Task: estimate the HSE result for CsRb2NaF4 in Imm2.
Answer: energy of formation -2.66 eV per atom

Task: estimate the LAK result for cubic GaZr6Sb in Pm-3, No. 200.
Answer: energy of formation -0.33 eV per atom

Task: estimate the BEEF-vdW result for trigonal Lu3AsS2 in P-3m1, No. 164.
Answer: energy of formation -1.69 eV per atom

Q: What does HSE give for trigonal Al3CuRh2 in P-3m1, No. 164?
A: The energy of formation is -0.93 eV per atom.

Task: estimate the HSE06+D3(BJ) result for trigonal GaHgSTe in P-3m1, No. 164.
Answer: energy of formation -0.36 eV per atom

Task: estimate the TPSS result for orthorhombic Rh3PdTi4La2 in Amm2, No. 38 (remark: doubtful: it includes the strain energy of another functional's geometry).
Answer: energy of formation -0.53 eV per atom

Q: What does r²SCAN give for KLiS in P-6m2?
A: The energy of formation is -1.37 eV per atom.

Q: What does SevenNet-l3i5 (machine-learned potential) give for tetragonal SnCuCa in P4/nmm, No. 129?
A: The energy of formation is -0.45 eV per atom.

Task: estimate the HSE result for triclinic Rb3KI4Br2Cl2 in P1, No. 1.
Answer: energy of formation -1.37 eV per atom

Q: What does PET-MAD-S 1.6 (machine-learned potential) give for trigonal TiSi4C5 in P3m1, No. 156?
A: The energy of formation is -0.29 eV per atom.

Q: What does GGA-PBEsol give for Ag2In2SeSTe2 in P1?
A: The energy of formation is -0.30 eV per atom.

Task: estimate the HSE result for tetragonal Ga2MnSe4 in I-42m, No. 121.
Answer: energy of formation -0.81 eV per atom